Within r2SCAN, the (1 0 0) facet of vlodavetsite (Ca<sub>2</sub>Al(SO<sub>4</sub>)<sub>2</sub>ClF<sub>2</sub>·4H<sub>2</sub>O) (outermost layer 2 H (out of O<sub>2</sub>H<sub>2</sub>), subsurface O, 2 O (out of O<sub>2</sub>H<sub>2</sub>) and 2 H) is found to have a calculated surface band gap of 6.01 eV.
monoclinic HfMo<sub>2</sub>O<sub>8</sub> (1 1 0) in C2/c (outermost layer O, subsurface a half-occupied layer of Mo, O, O, 2 O and MoO) was studied in r2SCAN, where its calculated surface band gap equals 2.65 eV.
RbMnF<sub>4</sub>·H<sub>2</sub>O (1 1 -1) in C2/c (outermost layer H, subsurface Rb) was studied in r²SCAN+U, where its calculated surface band gap equals 2.12 eV.
The (010) surface of Ba2Ru7O18 in P-1 (ending in half a plane of RuO2 over O) was studied in r2SCAN, where its calculated surface band gap equals 0.09 eV.
MgTa<sub>2</sub>S<sub>4</sub> (0 1 0) in Imm2 (outermost layer a half-occupied layer of Mg, subsurface 2 S) was studied in r2SCAN, where its calculated surface band gap equals 0.00 eV.
Within r2SCAN, BaSi<sub>6</sub>ON<sub>8</sub> (0 1 0) in Imm2 (outermost layer 2 N, subsurface N) is found to have a calculated surface band gap of 4.22 eV.
Within r²SCAN+rVV10, Ba<sub>2</sub>CaTe<sub>3</sub> (10-10) in P-3m1 (outermost layer BaTe, subsurface CaTe) is found to have a calculated surface band gap of 1.18 eV.
Within r²SCAN+rVV10, ordered CdSe<sub>0.5</sub>S<sub>0.5</sub> (0 0 1) in I-42d (outermost layer a half-occupied layer of Cd, subsurface SeS) is found to have a calculated surface band gap of 1.24 eV.
Sr<sub>3</sub>CuRhO<sub>6</sub> (0 1 0) in C2/c (outermost layer Sr<sub>2</sub>O<sub>2</sub>, subsurface Sr) was studied in r2SCAN, where its calculated surface band gap equals 0.20 eV.
Within r2SCAN, the (0 0 1) facet of cupromolybdite (Cu<sub>3</sub>Mo<sub>2</sub>O<sub>9</sub>) (outermost layer O, subsurface O and Mo) is found to have a calculated surface band gap of 1.02 eV.
SrAgBiSe<sub>3</sub> (0 0 1) in P2<sub>1</sub>/m (outermost layer Se, subsurface BiSe) was studied in r²SCAN+rVV10, where its calculated surface band gap equals 1.19 eV.
The (010) surface of TlF3 in Pnma (ending in F over TlF) was studied in r2SCAN, where its calculated surface band gap equals 1.98 eV.
Within r2SCAN, Ba<sub>3</sub>CaPdO<sub>6</sub> (11-20) in R-3c (outermost layer 2 Ba, subsurface 2 O) is found to have a calculated surface band gap of 2.05 eV.
LiHSO<sub>4</sub> (1 0 0) in P2<sub>1</sub>/c (outermost layer H, subsurface O and S) was studied in r²SCAN+rVV10, where its calculated surface band gap equals 6.51 eV.
Within r2SCAN, 6H-perovskite Ba<sub>3</sub>CaSb<sub>2</sub>O<sub>9</sub> (1 0 0) (outermost layer 2 O, subsurface O) is found to have a calculated surface band gap of 2.18 eV.
LaBO<sub>3</sub> (1 0 0) in Pnma (outermost layer BO<sub>3</sub>, subsurface 2 La) was studied in r2SCAN, where its calculated surface band gap equals 4.45 eV.